Relaxed structures from a DFT study of Se on Si's site at the Lomer edge dislocation in Si (Fd-3m)

They can include metastable forms and reference structures, such as a clean host or a free molecule. Learned potentials proposed many of the starting structures, and made any amorphous part.

The defect in the dipole's cell (SeSi559, charge +2), relaxed in r2SCAN:
560
Lattice="19.118 -19.3038 -1.9265 19.1181 19.3038 1.9234 0 0 15.3992" pbc="T T T"
Si 19.194 -17.246 -0.002
Si 21.209 -15.864 -0.002
Si 17.384 -15.84 -0.002
Si 15.884 -11.677 -0.003
Si 19.618 -11.74 -0.003
Si 23.461 -11.735 -0.003
Si 12.101 -11.574 -0.015
Si 25.444 -10.374 -0.003
Si 10.193 -10.277 0.001
Si 14.031 -10.304 -0.01
Si 17.776 -10.315 -0.003
Si 21.544 -10.347 -0.003
Si 8.273 -6.461 0.001
Si 12.115 -6.464 -0.002
Si 15.826 -6.304 -0.002
Si 19.534 -6.189 -0.003
Si 23.4 -6.173 -0.002
Si 27.36 -6.051 0
Si 31.286 -6.051 0
Si 10.195 -5.23 0
Si 6.492 -5.011 0
Si 13.9 -5.016 -0.002
Si 17.583 -4.81 -0.003
Si 21.404 -4.805 -0.003
Si 25.3 -4.756 0.003
Si 33.338 -4.741 0
Si 29.327 -4.598 0.004
Si 9.006 -1.235 -0.001
Si 11.389 -1.238 -0.001
Si 5.408 -0.757 -0.001
Si 14.988 -0.758 -0.003
Si 1.536 -0.702 -0.001
Si 18.884 -0.678 -0.023
Si 35.902 -0.665 -0.004
Si 22.786 -0.648 -0.031
Si 31.971 -0.558 -0.001
Si 26.775 -0.682 0.071
Si 24.719 0.633 0.096
Si 18.846 -18.588 1.924
Si 17.574 -14.483 1.923
Si 21.389 -14.494 1.923
Si 19.526 -13.105 1.923
Si 23.39 -13.136 1.922
Si 15.826 -12.984 1.925
Si 10.194 -9 1.927
Si 14.041 -9.014 1.917
Si 17.78 -8.978 1.922
Si 21.546 -8.957 1.922
Si 25.447 -8.941 1.923
Si 29.314 -8.936 1.924
Si 8.261 -7.739 1.924
Si 12.127 -7.738 1.924
Si 15.888 -7.623 1.919
Si 19.627 -7.557 1.922
Si 23.468 -7.576 1.923
Si 27.377 -7.496 1.925
Si 10.197 -3.985 1.925
Si 6.585 -3.71 1.924
Si 13.81 -3.714 1.922
Si 17.403 -3.441 1.913
Si 21.234 -3.421 1.912
Si 25.181 -3.365 1.932
Si 33.469 -3.344 1.924
Si 29.353 -3.161 1.946
Si 8.51 -2.469 1.923
Si 11.887 -2.471 1.925
Si 4.987 -2.089 1.925
Si 15.409 -2.09 1.921
Si 19.22 -2.03 1.912
Si 23.085 -2.009 1.917
Si 35.568 -2.016 1.923
Si 31.574 -1.902 1.93
Si 7.935 1.899 1.924
Si 12.448 1.896 1.924
Si 3.933 2.026 1.924
Si 16.45 2.024 1.924
Si 20.304 2.057 1.93
Si 24.137 2.08 1.915
Si 34.518 2.1 1.922
Si 27.635 2.458 1.933
Si 31.01 2.486 1.93
Si 10.19 3.111 1.924
Si 6.039 3.345 1.924
Si 14.341 3.344 1.925
Si 18.286 3.443 1.929
Si 22.125 3.439 1.91
Si 25.718 3.708 1.945
Si 32.928 3.73 1.925
Si 29.308 3.986 1.929
Si 8.253 7.479 1.924
Si 12.127 7.48 1.925
Si 16.03 7.576 1.93
Si 23.6 7.644 1.937
Si 27.374 7.773 1.939
Si 10.19 8.921 1.925
Si 14.05 8.934 1.926
Si 17.932 8.983 1.934
Si 21.713 9.007 1.926
Si 25.448 9.028 1.925
Si 23.681 13.01 1.925
Si 16.112 13.141 1.927
Si 19.976 13.121 1.927
Si 18.11 14.505 1.925
Si 21.926 14.5 1.925
Si 27.127 -1.988 1.984
Si 19.857 7.605 1.954
Si 19.196 -17.245 3.848
Si 21.212 -15.863 3.848
Si 17.388 -15.838 3.848
Si 15.893 -11.671 3.849
Si 19.622 -11.738 3.848
Si 23.463 -11.735 3.847
Si 12.124 -11.552 3.85
Si 25.445 -10.375 3.847
Si 10.196 -10.283 3.849
Si 14.048 -10.287 3.85
Si 17.783 -10.31 3.85
Si 21.546 -10.347 3.847
Si 8.272 -6.464 3.849
Si 12.118 -6.462 3.848
Si 15.826 -6.305 3.844
Si 19.534 -6.184 3.843
Si 23.394 -6.176 3.849
Si 10.195 -5.232 3.849
Si 6.493 -5.011 3.849
Si 13.902 -5.014 3.848
Si 17.583 -4.806 3.842
Si 21.404 -4.798 3.842
Si 33.336 -4.739 3.849
Si 9.005 -1.236 3.849
Si 11.386 -1.239 3.849
Si 5.41 -0.757 3.85
Si 14.978 -0.761 3.848
Si 1.538 -0.702 3.85
Si 18.854 -0.704 3.847
Si 22.733 -0.67 3.849
Si 35.904 -0.663 3.847
Si 31.968 -0.547 3.85
Si 12.844 0.548 3.849
Si 7.544 0.55 3.849
Si 3.601 0.674 3.85
Si 16.788 0.671 3.849
Si 34.097 0.769 3.848
Si 10.191 4.57 3.849
Si 6.165 4.741 3.849
Si 14.217 4.74 3.85
Si 21.933 4.825 3.84
Si 33.018 5.032 3.849
Si 8.228 6.033 3.849
Si 12.153 6.032 3.849
Si 16.107 6.169 3.85
Si 19.973 6.2 3.849
Si 23.684 6.314 3.848
Si 31.23 6.474 3.847
Si 18.292 15.876 3.849
Si 22.117 15.856 3.848
Si 20.306 17.26 3.848
Si 27.356 -6.051 3.85
Si 31.288 -6.056 3.855
Si 25.29 -4.761 3.854
Si 29.331 -4.607 3.862
Si 26.686 -0.569 3.851
Si 20.669 0.709 3.852
Si 24.545 0.753 3.854
Si 28.133 1.228 3.857
Si 30.513 1.244 3.851
Si 18.111 4.812 3.852
Si 25.615 5.031 3.855
Si 29.311 5.239 3.851
Si 27.396 6.48 3.851
Si 21.723 10.337 3.854
Si 25.45 10.308 3.852
Si 14.059 10.365 3.852
Si 17.949 10.364 3.859
Si 16.03 11.742 3.854
Si 23.611 11.698 3.85
Si 12.133 11.809 3.852
Si 19.875 11.754 3.851
Si 18.846 -18.588 5.773
Si 17.575 -14.483 5.773
Si 21.389 -14.494 5.773
Si 19.526 -13.105 5.773
Si 23.39 -13.136 5.772
Si 15.826 -12.985 5.773
Si 10.195 -8.999 5.771
Si 14.044 -9.008 5.781
Si 17.783 -8.972 5.775
Si 21.544 -8.958 5.773
Si 25.445 -8.943 5.772
Si 29.314 -8.938 5.772
Si 8.261 -7.738 5.775
Si 12.128 -7.736 5.774
Si 15.892 -7.614 5.778
Si 23.464 -7.579 5.773
Si 19.63 -7.549 5.774
Si 27.375 -7.499 5.772
Si 10.194 -3.986 5.773
Si 6.584 -3.711 5.774
Si 13.807 -3.715 5.774
Si 17.39 -3.455 5.772
Si 21.22 -3.434 5.772
Si 25.169 -3.356 5.772
Si 33.466 -3.342 5.772
Si 29.327 -3.129 5.772
Si 8.508 -2.469 5.773
Si 11.884 -2.472 5.774
Si 4.986 -2.089 5.774
Si 15.405 -2.092 5.773
Si 19.204 -2.051 5.772
Si 23.068 -2.028 5.773
Si 35.568 -2.016 5.772
Si 27.069 -1.916 5.772
Si 31.57 -1.898 5.772
Si 7.936 1.899 5.774
Si 12.448 1.896 5.774
Si 3.935 2.026 5.774
Si 16.45 2.024 5.773
Si 20.311 2.058 5.773
Si 24.114 2.097 5.773
Si 34.522 2.103 5.772
Si 27.625 2.471 5.772
Si 31.007 2.482 5.773
Si 10.191 3.111 5.774
Si 6.04 3.345 5.774
Si 14.343 3.343 5.774
Si 18.291 3.437 5.774
Si 22.123 3.457 5.773
Si 25.707 3.721 5.773
Si 32.927 3.728 5.772
Si 29.311 3.988 5.773
Si 8.255 7.478 5.774
Si 12.131 7.478 5.774
Si 16.039 7.57 5.773
Si 19.882 7.57 5.773
Si 23.613 7.631 5.773
Si 27.382 7.758 5.773
Si 10.193 8.918 5.774
Si 14.057 8.928 5.773
Si 17.953 8.96 5.774
Si 21.724 8.993 5.773
Si 25.456 9.018 5.773
Si 23.68 13.012 5.772
Si 16.11 13.145 5.775
Si 19.976 13.122 5.773
Si 18.11 14.506 5.773
Si 21.926 14.502 5.773
Si 19.193 -17.246 7.698
Si 21.209 -15.864 7.698
Si 17.384 -15.84 7.698
Si 15.885 -11.675 7.699
Si 19.617 -11.74 7.699
Si 23.46 -11.735 7.698
Si 12.102 -11.572 7.711
Si 25.443 -10.376 7.698
Si 10.193 -10.277 7.697
Si 14.032 -10.301 7.707
Si 17.777 -10.312 7.698
Si 21.542 -10.348 7.699
Si 8.273 -6.461 7.697
Si 12.116 -6.463 7.699
Si 15.83 -6.298 7.704
Si 19.535 -6.183 7.703
Si 23.394 -6.176 7.696
Si 27.356 -6.051 7.694
Si 31.289 -6.057 7.689
Si 10.196 -5.229 7.699
Si 6.492 -5.01 7.699
Si 13.901 -5.014 7.7
Si 17.586 -4.801 7.705
Si 21.405 -4.797 7.703
Si 25.29 -4.76 7.691
Si 33.338 -4.742 7.694
Si 29.332 -4.607 7.682
Si 9.004 -1.236 7.698
Si 11.386 -1.24 7.699
Si 5.41 -0.758 7.699
Si 14.978 -0.76 7.699
Si 1.538 -0.703 7.7
Si 18.853 -0.705 7.698
Si 22.733 -0.67 7.697
Si 35.904 -0.664 7.696
Si 26.686 -0.569 7.693
Si 31.968 -0.547 7.695
Si 12.844 0.548 7.698
Si 7.544 0.55 7.699
Si 3.601 0.674 7.699
Si 16.788 0.671 7.697
Si 20.669 0.708 7.693
Si 24.545 0.753 7.692
Si 34.097 0.769 7.695
Si 28.133 1.228 7.687
Si 30.513 1.244 7.695
Si 10.191 4.57 7.699
Si 6.165 4.741 7.699
Si 14.217 4.74 7.698
Si 18.11 4.812 7.695
Si 21.933 4.824 7.706
Si 25.615 5.031 7.691
Si 33.018 5.031 7.695
Si 29.311 5.239 7.695
Si 8.228 6.032 7.699
Si 12.153 6.032 7.699
Si 16.107 6.169 7.698
Si 19.973 6.2 7.697
Si 23.685 6.314 7.697
Si 27.396 6.48 7.695
Si 31.23 6.474 7.697
Si 21.723 10.338 7.692
Si 25.451 10.308 7.694
Si 14.063 10.359 7.697
Si 17.95 10.363 7.69
Si 16.031 11.741 7.695
Si 23.611 11.699 7.695
Si 12.139 11.799 7.698
Si 19.875 11.754 7.696
Si 18.292 15.875 7.698
Si 22.117 15.855 7.698
Si 20.306 17.26 7.698
Si 18.842 -18.589 9.622
Si 17.559 -14.485 9.624
Si 21.381 -14.495 9.623
Si 19.516 -13.107 9.624
Si 23.385 -13.136 9.623
Si 15.81 -12.987 9.624
Si 10.191 -9 9.623
Si 14.043 -9.007 9.624
Si 17.78 -8.978 9.624
Si 21.546 -8.957 9.623
Si 25.446 -8.941 9.622
Si 29.313 -8.936 9.621
Si 8.262 -7.733 9.623
Si 12.125 -7.738 9.625
Si 15.89 -7.618 9.624
Si 19.627 -7.557 9.624
Si 23.468 -7.575 9.622
Si 27.377 -7.496 9.62
Si 10.196 -3.985 9.624
Si 6.585 -3.71 9.624
Si 13.81 -3.713 9.625
Si 17.403 -3.439 9.634
Si 21.235 -3.421 9.633
Si 25.181 -3.365 9.612
Si 33.47 -3.346 9.62
Si 29.354 -3.161 9.599
Si 8.509 -2.468 9.624
Si 11.886 -2.471 9.624
Si 4.986 -2.089 9.624
Si 15.409 -2.09 9.625
Si 19.221 -2.029 9.634
Si 23.086 -2.008 9.629
Si 27.127 -1.988 9.561
Si 35.568 -2.017 9.621
Si 31.575 -1.903 9.615
Si 7.935 1.899 9.624
Si 12.448 1.896 9.624
Si 3.933 2.025 9.624
Si 16.45 2.024 9.622
Si 20.304 2.057 9.616
Si 24.137 2.08 9.63
Si 34.518 2.1 9.62
Si 27.635 2.457 9.611
Si 31.009 2.485 9.615
Si 10.19 3.111 9.624
Si 6.039 3.345 9.624
Si 14.341 3.344 9.623
Si 18.286 3.443 9.619
Si 22.125 3.439 9.636
Si 25.718 3.708 9.6
Si 32.928 3.73 9.619
Si 29.308 3.986 9.616
Si 8.252 7.478 9.624
Si 12.127 7.479 9.623
Si 16.031 7.574 9.619
Si 19.858 7.605 9.592
Si 23.6 7.644 9.608
Si 27.374 7.773 9.606
Si 10.19 8.919 9.623
Si 14.052 8.931 9.623
Si 17.933 8.982 9.614
Si 21.713 9.008 9.619
Si 25.448 9.028 9.621
Si 23.681 13.01 9.62
Si 16.113 13.141 9.621
Si 19.976 13.121 9.621
Si 18.11 14.506 9.622
Si 21.926 14.5 9.622
Si 24.718 0.633 11.449
Si 19.163 -17.244 11.548
Si 21.191 -15.864 11.547
Si 17.343 -15.839 11.547
Si 15.885 -11.675 11.548
Si 19.618 -11.739 11.548
Si 23.461 -11.735 11.547
Si 12.11 -11.559 11.548
Si 25.443 -10.374 11.547
Si 10.189 -10.281 11.549
Si 14.039 -10.294 11.548
Si 17.777 -10.314 11.548
Si 21.544 -10.347 11.547
Si 8.272 -6.46 11.549
Si 12.115 -6.463 11.549
Si 15.826 -6.304 11.549
Si 19.534 -6.189 11.548
Si 23.4 -6.173 11.546
Si 27.36 -6.051 11.545
Si 31.286 -6.051 11.545
Si 10.195 -5.229 11.549
Si 6.491 -5.01 11.549
Si 13.9 -5.015 11.549
Si 17.583 -4.81 11.549
Si 21.404 -4.805 11.548
Si 25.3 -4.756 11.542
Si 33.337 -4.741 11.546
Si 29.328 -4.598 11.541
Si 9.006 -1.235 11.549
Si 11.389 -1.238 11.549
Si 5.408 -0.758 11.55
Si 14.988 -0.758 11.55
Si 26.775 -0.682 11.474
Si 35.902 -0.665 11.548
Si 31.972 -0.559 11.545
Si 7.543 0.55 11.549
Si 12.849 0.55 11.549
Si 3.598 0.673 11.549
Si 16.798 0.678 11.549
Si 34.091 0.763 11.543
Si 28.166 1.158 11.485
Si 30.528 1.239 11.533
Si 10.187 4.571 11.548
Si 6.16 4.741 11.549
Si 14.207 4.742 11.547
Si 18.085 4.821 11.536
Si 21.848 4.949 11.451
Si 32.997 5.027 11.546
Si 25.597 5.057 11.487
Si 8.224 6.033 11.549
Si 12.146 6.034 11.548
Si 16.089 6.178 11.548
Si 19.896 6.27 11.529
Si 27.379 6.511 11.533
Si 21.72 10.343 11.543
Si 25.453 10.314 11.544
Si 14.058 10.366 11.546
Si 17.949 10.365 11.544
Si 16.029 11.743 11.547
Si 23.61 11.701 11.546
Si 12.132 11.81 11.546
Si 19.872 11.758 11.547
Si 18.292 15.875 11.548
Si 22.117 15.855 11.548
Si 20.306 17.259 11.548
Si 1.536 -0.703 11.55
Si 18.884 -0.677 11.57
Si 22.785 -0.648 11.577
Si 20.718 0.747 11.551
Si 29.252 5.209 11.555
Si 23.67 6.35 11.554
Si 31.192 6.447 11.566
Si 18.841 -18.589 13.473
Si 17.56 -14.485 13.471
Si 21.381 -14.495 13.471
Si 19.516 -13.107 13.471
Si 23.385 -13.136 13.471
Si 15.809 -12.989 13.471
Si 10.191 -9.001 13.474
Si 14.043 -9.008 13.472
Si 17.78 -8.978 13.472
Si 21.547 -8.956 13.472
Si 25.448 -8.94 13.472
Si 29.313 -8.935 13.472
Si 8.262 -7.733 13.475
Si 12.125 -7.738 13.472
Si 15.89 -7.619 13.473
Si 19.628 -7.558 13.472
Si 23.469 -7.574 13.472
Si 27.377 -7.494 13.472
Si 10.196 -3.985 13.474
Si 6.586 -3.71 13.474
Si 13.809 -3.714 13.473
Si 17.397 -3.451 13.473
Si 21.231 -3.433 13.472
Si 25.191 -3.367 13.472
Si 33.469 -3.347 13.473
Si 29.344 -3.148 13.472
Si 8.51 -2.468 13.473
Si 11.886 -2.471 13.474
Si 4.986 -2.09 13.474
Si 15.409 -2.092 13.473
Si 19.216 -2.05 13.472
Si 23.091 -2.037 13.472
Si 27.111 -1.952 13.472
Si 35.569 -2.019 13.472
Si 31.574 -1.905 13.472
Si 25.059 1.74 13.472
Si 7.931 1.899 13.474
Si 12.451 1.897 13.474
Si 3.921 2.026 13.474
Si 16.455 2.026 13.473
Si 20.296 2.09 13.473
Si 34.456 2.102 13.471
Si 27.497 2.209 13.472
Si 30.896 2.494 13.472
Si 10.189 3.113 13.474
Si 6.032 3.345 13.474
Si 14.343 3.35 13.474
Si 18.276 3.474 13.474
Se 22.091 3.652 13.473
Si 32.846 3.734 13.471
Si 25.664 3.887 13.472
Si 29.106 3.939 13.472
Si 8.252 7.479 13.473
Si 12.125 7.481 13.473
Si 16.028 7.578 13.473
Si 19.858 7.61 13.473
Si 23.604 7.665 13.472
Si 27.369 7.764 13.472
Si 10.189 8.921 13.473
Si 14.048 8.936 13.473
Si 17.93 8.985 13.474
Si 21.711 9.017 13.473
Si 25.456 9.039 13.473
Si 23.68 13.01 13.473
Si 16.111 13.141 13.473
Si 19.975 13.121 13.473
Si 18.109 14.505 13.473
Si 21.926 14.501 13.473
Si 12.849 0.549 15.398
Si 7.543 0.55 15.399
Si 3.598 0.673 15.399
Si 16.798 0.678 15.396
Si 20.718 0.746 15.395
Si 34.09 0.763 15.4
Si 30.528 1.241 15.411
Si 10.187 4.571 15.399
Si 6.16 4.742 15.398
Si 14.208 4.742 15.4
Si 18.085 4.821 15.412
Si 32.997 5.026 15.396
Si 29.252 5.209 15.389
Si 8.224 6.033 15.398
Si 12.146 6.035 15.399
Si 16.088 6.18 15.4
Si 19.895 6.27 15.416
Si 23.67 6.35 15.39
Si 31.192 6.446 15.377
Si 27.379 6.51 15.411
Si 21.72 10.343 15.402
Si 25.452 10.314 15.402
Si 14.058 10.367 15.4
Si 17.948 10.365 15.403
Si 16.029 11.743 15.4
Si 23.61 11.701 15.399
Si 12.132 11.811 15.399
Si 19.872 11.758 15.4
Si 18.293 15.873 15.399
Si 22.117 15.854 15.399
Si 20.306 17.258 15.398
Si 28.166 1.158 15.459
Si 21.847 4.95 15.494
Si 25.597 5.057 15.458
